Crystal & Symmetry & System & Theory & Remark & Result & experimental value \\
\hline
Ti$_3$Si$_4$C$_7$ & #160 & -1% (10-10) biaxial strain & HSE06 hybrid DFT & - & calculated minimum direct band gap 1.935 eV; strain energy E$_s$ 3.230 meV atom⁻¹; half-trace of the in-plane stress tensor (compression negative) -4.589 GPa & - \\
Mg2ScSn & P4/mmm & at 6 GPa & HSE06 hybrid DFT & - & lowest zone-centre optic mode frequency (negative when imaginary) 162.9 cm^-1 & - \\
Cs$_2$SrCdCl$_6$ & #225 & +1.6% (110) biaxial strain & HSE06 hybrid DFT & - & calculated minimum direct band gap 5.451 eV; strain energy E$_s$ 2.417 meV atom⁻¹; half-trace of the in-plane stress tensor (compression negative) 0.631 GPa & - \\
MgZr2N & R3m & - & rSCAN & - & electronic density of states near the Fermi level (within about 0.2 eV) 0.583 states/eV per atom; mean carrier speed at the Fermi energy 3.585 10⁵ m/s & - \\
TiPt$_4$Al$_3$ & #123 & - & PET-OMat-S (machine-learned potential) & - & E$_{form}$ -0.93 eV/atom & - \\
Ta$_2$Al$_3$In & #69 & - & PET-MAD-S 1.6 (machine-learned potential) & without LO-TO splitting & maximum zone-center phonon frequency (no LO-TO splitting) 334 cm^-1 & - \\
Al$_3$GaTiO$_8$ & #8 & - & DFT-LDA & doubtful: it includes the strain energy of another functional's geometry & E$_{form}$ -3.10 eV/atom & - \\
ZrPt$_2$S$_3$Se$_3$ & #156 & - & rVV10 & - & polycrystalline shear modulus in the Voigt-Reuss-Hill approximation 27.92 GPa; E$_{VRH}$ 69.48 GPa; stiffness matrix element C11 144.6 GPa; stiffness matrix element C12 40.71 GPa; stiffness matrix element C13 23.44 GPa & - \\
Hf$_3$Zn$_2$Ga & #123 & - & DFT (PBEsol) & - & lowest zone-centre optic mode frequency (negative when imaginary) 71.64 cm^-1; phonon contribution to the basal-plane electrical resistivity at 300 K 26.82 uOhm cm; phonon resistivity ρ$_{ph}$ parallel to c at T = 300 K 53.60 uOhm cm; λ 0.462; 300 K electron mean free path 4.546 nm & - \\
FeB-type TiSi & - & - & PBEsol+DMFT & - & largest screened d-shell local moment in the paramagnetic phase 0.075 μ_B; maximum instantaneous local moment of a d shell 1.638 μ_B; quasiparticle mass enhancement factor m*/m$_b$ 1.138 & - \\
WMo3S4Se2Te2 & P3m1 & - & rVV10 & - & calculated band-gap energy 0.00 eV & - \\
CdZn$_2$In$_2$O$_6$ & #160 & - & DFT (PBEsol) & - & atomic volume 13.4 Å³/atom & - \\
YBiSbInO$_6$ & #146 & at a pressure of 2 GPa & DFT (PBEsol) & - & atomic volume 14.7 Å³/atom & - \\
Zn$_5$Ag$_3$Al$_4$ & #8 & - & DFT (PBEsol) & - & mass density 6.793 g/cm3; average nearest-neighbor distance 2.644 Å; a 9.312 Å; lattice constant b 9.690 Å; c 4.787 Å; interaxial angle β in the conventional cell 120.9 degrees & - \\
Mn$_3$Mo & #71 & -0.8% (001) biaxial strain & DFT (PBEsol) & - & maximum first-shell bond length around molybdenum 3.030 Å; strain component in the direction normal to (001) 0.819 % & - \\
bcc Li & - & uniaxial [001] strain of -1.2% & HSE06 hybrid DFT & - & calculated band-gap energy 0.00 eV & unstrained Li (bcc, Im-3m): band gap 0 eV (a metal, no gap) \\